Computed values

Lu2Al2GeSi(1 0 0) slab (space group Imm2), t_film = 7.9 Å
functional: RPBE+D3
remark: doubtful: it includes the strain energy of another functional's geometry
surface energy per unit area: 1.36 J m⁻²

yttrium indium nitride (YInN2) (space group I41/amd), (0 0 1) surface plane, t_film = 4.7 Å
functional: PBE
surface energy per unit area: 0.89 J m⁻²

HfTiO4 (hafnium titanate) (space group P2/c), (0 0 1) surface plane, t_film = 10.2 Å
functional: MACE-MPA-0+D3(BJ) (machine-learned potential)
remark: doubtful: this method may have relaxed the cell to another structure than the given one
surface energy per unit area: 1.69 J m⁻²

β-trisilicon tetranitride(0001) slab, t_film = 7.3 Å
functional: PET-MAD-S 1.6 (machine-learned potential)
surface energy per unit area: 3.00 J m⁻²
observed: Si3N4 (phase not stated): mean surface energy 1.8 J/m² (clean powder surface)

mercury zinc sulfide (Hg4ZnS5) (space group R3m), (11-20) surface plane, t_film = 8.3 Å
functional: PET-MAD-S 1.6 (machine-learned potential)
surface energy per unit area: 0.23 J m⁻²

Li-Mg compound Li4Mg (space group C2/m), (1 0 0) surface plane, t_film = 13.7 Å
functional: PBEsol
surface energy per unit area: 0.59 J m⁻²

W-Mo compound WMo (space group P21/m), (0 0 1) surface plane, t_film = 10.4 Å
functional: AM05
remark: doubtful: it includes the strain energy of another functional's geometry
surface energy per unit area: 3.48 J m⁻²

Al3AsSb2 (space group P3m1), (11-20) surface, 10.6 Å film
functional: LAK
remark: doubtful: it includes the strain energy of another functional's geometry
surface energy per unit area: 0.66 J m⁻²

Ti2NP (space group R-3m), (11-20) surface, 9.5 Å film
functional: LDA
remark: doubtful: it includes the strain energy of another functional's geometry
surface energy per unit area: 2.19 J m⁻²

CoNi (space group P4/mmm), (110) surface, 6.9 Å film
functional: PBEsol
surface energy per unit area: 2.83 J m⁻²

Sr2ZrTiO6 (space group I4/m), (100) surface, 11.2 Å film
functional: PBE
remark: doubtful: it includes the strain energy of another functional's geometry
surface energy per unit area: 0.96 J m⁻²

fluorite-type cobalt disilicide(1 1 1) slab (space group Fm-3m), t_film = 9.2 Å
functional: PBE
remark: doubtful: it includes the strain energy of another functional's geometry
surface energy per unit area: 1.49 J m⁻²

Ti2SiGe(1 0 0) slab (space group Pmn21), t_film = 3.7 Å
functional: MACE-MPA-0 (machine-learned potential)
surface energy per unit area: 1.55 J m⁻²

beta-NaFeO2-type zinc germanium dinitride(1 0 0) slab, t_film = 5.4 Å
functional: PBEsol
surface energy per unit area: 1.58 J m⁻²

MoN (molybdenum mononitride) (space group P63/mmc), (11-20) surface plane, t_film = 5.7 Å
functional: r2SCAN
surface energy per unit area: 2.46 J m⁻²

NiSi (space group Pmmn), (100) surface, 4.4 Å film
functional: r2SCAN+rVV10
surface energy per unit area: 1.86 J m⁻²

indium gallium aluminum nitride (InGaAl2N4) (space group I-4), (1 0 0) surface plane, t_film = 4.6 Å
functional: PBEsol
surface energy per unit area: 2.28 J m⁻²

Sc5GaN6 (space group C2/m), (100) surface, 20.3 Å film
functional: vdW-DF2
remark: doubtful: it includes the strain energy of another functional's geometry
surface energy per unit area: 1.10 J m⁻²

orthorhombic nickel monogermanide(1 0 0) slab (space group Pnma), t_film = 5.3 Å
functional: PBEsol
surface energy per unit area: 1.87 J m⁻²

SnGeO4(1 0 0) slab (space group Cmmm), t_film = 12.9 Å
functional: SevenNet-0 (machine-learned potential)
surface energy per unit area: 0.94 J m⁻²

Mg3Zn2O5 (space group I4/mmm), (110) surface, 8.5 Å film
functional: PBEsol
surface energy per unit area: 0.89 J m⁻²

lanthanum ruthenium phosphide (LaRu2P2) (space group I4/mmm), (1 0 1) surface plane, t_film = 3.8 Å
functional: PET-OMat-S (machine-learned potential)
surface energy per unit area: 1.49 J m⁻²

Nb2CN(10-10) slab (space group R-3m), t_film = 4.5 Å
functional: PET-OMat-S (machine-learned potential)
surface energy per unit area: 2.53 J m⁻²

B2 ScRu(1 1 0) slab (space group Pm-3m), t_film = 18.2 Å
functional: PW91
remark: doubtful: it includes the strain energy of another functional's geometry
surface energy per unit area: 1.83 J m⁻²